First-principles data

hexagonal TiZnO3 was studied in LAK, where its calculated band gap equals 3.52 eV. Experimentally, TiZnO3 (R-3) has a band gap of 3.06 eV.